First-principles data

r²SCAN+rVV10 predicts that the reaction GaCl3(g) → GaCl2* + Cl* (dissociative adsorption; GaCl2 goes to the As atom and Cl to the Al atom) at two bonded surface atoms (bare Al and bare As) on bare AlAs(110) (1.36 nm² supercell) (remark: not checked against measurements; other bonds change too) has a reaction energy (from the separated reactants to the product) of -2.30 eV.